DFT results

Y₂Pt₂BiSb (P4̄m2)
functional: PBE
net magnetic moment: 0.00 μB/atom

Rb₃Pu₄O₁₃ (I4/mmm)
functional: r2SCAN
volume: 15.7 Å³/atom